DFT results

o-HfO2 [Pca21], Hf-site Sc paired with a vacancy on the O sublattice (ScHf–VO), charge +2, spin 1/2, on the O site with 3 Hf at a mean 2.10 Å, about C1 symmetry, nucleus: Sc with 6 O at 2.05 to 2.26 Å, part of the defect, 2.26 Å from the atom with the most spin by DD-PBE0 on HSE06 geometries (remark: the electron may be partly the host's own) → net spin on the atom (in its Voronoi cell) -0.008 electrons